Simulation summary

* clean (100) surface of TiN, surface Ti atom (bonded to 5 N, and to N of the adsorbate; 0.1 Å below the adsorbate-free surface's top heavy atom; one of 2 alike) beside intact adsorbed SiMe2(NMe2)2, coverage 0.86 per nm²: RPBE ΔSCF on r2SCAN+rVV10 geometries (remark: its lab check passed, but had no case like this; its calibration, in a metal, may not carry over; the hole is probably overscreened in this small cell) Ti 2p3/2 core-level binding energy relative to E$_{F}$ (calibrated against one experimental peak) 454.88 eV
* clean C54-TiSi$_{2}$(001), surface Ti atom (bonded to H and 8 Si, and to C and Mg of the adsorbate; level with the adsorbate-free surface's top heavy atom) beside intact adsorbed MgCp2, coverage 0.64 per nm²: RPBE ΔSCF on r2SCAN+rVV10 geometries (remark: its lab check passed, but had no case like this; the thin slab distorts; the surface is metastable, as it has a lower form; partly dissociated, with a bond stretched by over 18%; its calibration, in a metal, may not carry over) Ti 2p3/2 core-level binding energy relative to E$_{F}$ (calibrated against one experimental peak) 453.96 eV